DFT results

formula & symmetry & expt. & method & result \\
\hline
CaY2HfO6 & R3 & - & hybrid DFT (HSE06) & computed least direct gap 6.47 eV; energy above competing phases 37 meV/atom \\
AgSrF₄ & I4/mcm & - & hybrid DFT (HSE06) & computed least direct gap 3.21 eV \\
BaB₂O₂F₄ & C2 & - & hybrid DFT (HSE06) & computed least direct gap 8.39 eV; density 3.76 g/cm³ \\
Lu₂Hf₅O₁₃ & P1 & - & r2SCANh & computed least direct gap 5.83 eV; computed band gap with spin-orbit coupling 5.64 eV; density 10.37 g/cm³; energy above competing phases 6 meV/atom \\
Lu₄In₂O₉ & C2/m & - & hybrid DFT (HSE06) & computed least direct gap 4.32 eV; density 9.13 g/cm³ \\
6R-plumbous iodide & - & PbI2 (P-3m1): band gap 2.3 eV & hybrid DFT (HSE06) & computed least direct gap 2.93 eV \\
Fr2NaAcCl6 & P-3m1 & - & hybrid DFT (HSE06) & computed least direct gap 5.96 eV; density 3.96 g/cm³; energy above competing phases 42 meV/atom \\
Cs₂RaCaI₆ & P2₁/c & - & hybrid DFT (HSE06) & computed least direct gap 4.99 eV \\
Ba3OsON4 & P63mc & - & hybrid DFT (HSE06) & computed least direct gap 3.45 eV \\
Cs₂NaMn₃F₁₂ & C2/m & - & DFT (PBE) & computed least direct gap 1.99 eV \\
NaBaLuCl6 & P-31c & - & DFT (PBE) & computed least direct gap 5.54 eV \\
FeO(OH) & Pna21 & - & DFT (PBE) & computed least direct gap 1.27 eV \\